Computed values

crystal & case & method & remark & N$_{contacts}$/A for Hf(film)–Ru(electrode) [per nm²] & minimum d(Hf–Ru) across the interface (film Hf, electrode Ru) [angstrom] & mean separation of film Hf and electrode Ru atoms in contact across the interface [angstrom] \\
\hline
a shorted capacitor of polar (Pca21) Hf0.5Zr0.5O2 (111) between Ru(0001) electrodes & 6 cation planes thick, ordered alloy, hcp Ru strained to fit the film, abrupt single-domain model, polarization counted from cubic fluorite, with Si in place of all the outermost cations at its top interface, polarized away from the top interface, at the interface that the polarization points toward & r2SCAN+rVV10 & not checked against measurements; the film became distorted at an interface & 13.3 & 2.99 & 3.29 \\